Simulation summary

monoclinic Cs2HfCl4Br2 (space group C2/m), +1% (100) biaxial strain | AM05 | theoretical smallest direct gap: 3.716 eV
rhombohedral ordered In0.6Al0.4P0.2Sb0.8 (space group R3m), +3% (0001) biaxial strain | PBE0 | theoretical smallest direct gap: 0.648 eV
ScSbO4 (space group Cmmm) | TASK | theoretical smallest direct gap: 3.114 eV
tetragonal B3As2Sb (space group I-4m2), +2% biaxial strain parallel to (001), zero out-of-plane strain | WC | theoretical smallest direct gap: 0.743 eV
RuIn3 (space group P42/mnm), +2.4% biaxial strain in the (110) plane | HSE06 | theoretical smallest direct gap: 0.864 eV
monoclinic Bi3SbO2S4 (space group Cm) | evGW@r²SCAN | theoretical smallest direct gap: 2.269 eV
fluorite-type barium bromide | revPBE0 | theoretical smallest direct gap: 6.762 eV
triclinic H2AlCl5 (space group P1) | evGW0@r²SCAN | theoretical smallest direct gap: 9.248 eV